crystal  system  method  remark  result
Ru(0001)-(2×2) with 0.25 ML of O in hcp sites  F atom (bonded to 2 Ru of the surface) of the adsorbed product of the step WF6 → WF5* + F*, adsorbed at an areal density of 0.99/nm²  PBEsol ΔSCF on r²SCAN+rVV10 geometries  not checked against measurements; the product may have lower forms  F 1s BE shift (after adding the work function of the surface without adsorbates, reference: F attached to W in WF6 vapor) -5.08 eV
interstitial Sb in amorphous La2O3  ground-state site in each structural model, averaged over models  HSE06 on r²SCAN geometries  not checked against measurements; a learned potential made the glass; this method may prefer other sites  (3+/1+) transition level above the valence band 2.96 eV; (1+/1−) transition level above the valence band 2.99 eV
amorphous In-Ga-Zn-O (In:Ga:Zn = 3:2:1)  O atom (bonded to 2 In, 1 Ga and 1 Zn; to 2 In and 1 Ga without the defect; 3.22 Å from the defect) at an O vacancy holding one H (charge +1; as H on metal; the missing O was bonded to 1 In, 1 Ga and 2 Zn; nearest metals Ga at 1.9 Å, Zn at 2.3 Å, In at 2.5 Å, Zn at 2.6 Å and Ga at 3.2 Å)  HSE06 on r²SCAN geometries  such values missed their lab check; a learned potential made the glass; includes a lasting rearrangement of the glass  electric quadrupole coupling constant C_Q of the O-17 nucleus -1.90 MHz
HBr adsorbed on hydroxylated monoclinic ZrO2(001), with 7.5 bridging OH per nm²  coverage 0.93 per nm², reacted: split into Br (on Zr) and H (on O), 1 Br-H bond opened  ωB97M-V//r²SCAN+rVV10  not checked against measurements; other products may be lower  reactive adsorption energy from the gas (negative if exothermic) -1.66 eV